Simulation summary

We ran MS-B86bl on Pt substituting for Cu (site 3 of 3) in NiCu2Zn3 in P-3m1 (1 in 12) (remark: doubtful: it includes the strain energy of another functional's geometry) and found that its energy of substitution is -0.84 eV.